## gas-phase reaction AsH2(NHMe) → AsH + MeNH2
CCSD(T)//PBE0-D3(BJ) results
remark: not checked against measurements
298 K reaction enthalpy: 120.7 kJ/mol

## gas-phase reaction AlH2(dmap) → AlH2 + dmap, dmap: 1-dimethylamino-2-propoxide
rev-vdW-DF2//PBE0-D3(BJ) results
remark: not checked against measurements
ΔH_r(T = 298 K): 508.5 kJ/mol

## the gas-phase reaction CH3F → CH2F + H
CCSD(T)//PBE0-D3(BJ) results
remark: not checked against measurements
ΔH_r(T = 298 K): 421.8 kJ/mol

## CrO2Cl2 + SiH2 → CrO2(SiH2Cl)Cl (insertion, gas phase)
ωB97M-V//ωB97X-D3(BJ) results
remark: this method missed its lab check on transition metals' reaction enthalpies; a species has a lower, rearranged form
ΔH_r(T = 298 K): -290.0 kJ/mol
Δ_rG(100 °C, 1 bar): -238.7 kJ/mol
Δ_rG(200 °C, 1 bar): -223.9 kJ/mol
Δ_rG(300 °C, 1 bar): -209.2 kJ/mol
Δ_rG(400 °C, 1 bar): -194.5 kJ/mol

## the gas-phase reaction ZnH(NiPr2) → Zn + HNiPr2
ωB97M(2)//PBE0-D3(BJ) results
remark: not checked against measurements
298 K reaction enthalpy: 12.3 kJ/mol

## gas-phase ligand exchange Al(CH3CH(CH3)O)(CH3)2 + SiH3N(CH3)2 → Al(N(CH3)2)(CH3)2 + SiH3OCH(CH3)2
PBE0-D3(BJ)//ωB97X-D3(BJ) results
remark: not checked against measurements
ΔH_r(T = 298 K): 6.4 kJ/mol

## gas-phase reaction Al(MeCp)(CH3)2 → Al(CH3)2 + MeCp
ωB97M(2)//PBE0-D3(BJ) results
remark: not checked against measurements
ΔH_r(T = 298 K): 335.4 kJ/mol

## the gas-phase reaction SeH(vinyl) → SeH2 + C2H2
ωB97M(2)//PBE0-D3(BJ) results
remark: not checked against measurements
298 K reaction enthalpy: 131.1 kJ/mol

## gas-phase reaction Rh(allyl)3 + H2 → Rh(allyl)2H + propene
PBE0-D3(BJ) results
remark: not checked against measurements
298 K reaction enthalpy: 8.6 kJ/mol
reaction entropy change at 298 K, 1 bar: 74 J/(mol K)

## gas-phase reaction CHCCHCHCHO → CHCHCCH + HCO
ωB97M-V//PBE0-D3(BJ) results
remark: not checked against measurements
ΔH_r(T = 298 K): 413.6 kJ/mol

## vapor-phase oxidative addition reaction between Rh(acac)(CO) and H2O yielding RhH(acac)(OH)(CO), acac: acetylacetonate
r2SCAN-D4//ωB97X-D3(BJ) results
remark: the same calculation in ωB97M-V missed its lab check on transition metals' reaction enthalpies
ΔH_r(T = 298 K): -57.8 kJ/mol

## the gas-phase reaction SiF3(OMe) → SiHF3 + HCHO
ωB97M(2)//PBE0-D3(BJ) results
remark: not checked against measurements
298 K reaction enthalpy: 195.2 kJ/mol